Calculated properties

Formula; Space group; System; experimental value; Theory; Remark; Result
cubic Mg3VO4; Pm-3m, #221; Cr substitutional on vanadium, on 1 of 4 sublattice sites; -; LAK; doubtful: the run may have ended in a false, metastable or unconverged electronic or spin state; highest spin moment of any atom 2.583 μ_B
monoclinic LiScTiRuO6; P21, #4; -; -; DFT-r2SCAN; doubtful: two programs disagree under PBEsol; highest spin moment of any atom 1.480 μ_B
tetragonal UNI; P4/nmm, #129; nanosheet, number of layers: 2; -; LDA+U; -; highest spin moment of any atom 2.001 μ_B
orthorhombic gadolinium(III) telluride(100) slab; Pnma, #62; d_slab = 17.9 Å; -; DFT-HSE06; -; highest spin moment of any atom 7.087 μ_B
BaLaFeO4; I4mm; (100) surface, 9.4 Å film; -; HISS; -; highest spin moment of any atom 4.166 μ_B
monoclinic LiTiSi2O6; C2/c, #15; -; -; OFR2; -; highest spin moment of any atom 0.845 μ_B
triclinic MnI4; P-1, #2; -; -; B1WC; -; highest spin moment of any atom 3.777 μ_B
rhombohedral RhFeNi2O6; R3, #146; -; -; DFT-PBEsol; -; highest spin moment of any atom 1.353 μ_B
SrBi2S4; Cmcm; As substituting for S (next to 4 Bi), 12.5% As; -; DFT-HSE06; doubtful; highest spin moment of any atom 0.612 μ_B
monoclinic SrMgCuF8; Cm, #8; -; -; r²SCAN0; -; "highest spin moment of any atom 1.088 μ_B; 50th-percentile optical transition energy 4.027 eV"
monoclinic HgC4N2H4Br2; C2/m, #12; neutral vacancy on the C sublattice, periodic cell with 26 atoms; -; r²SCAN+D3(BJ); doubtful; highest spin moment of any atom 0.528 μ_B
cubic perovskite thallium manganese chloride; Pm-3m, #221; -; TlMnCl3 (phase not stated): ordered moment = 4.7 μB (for Mn, 4.2 K, neutron diffraction); DFT-r2SCAN; -; highest spin moment of any atom 4.486 μ_B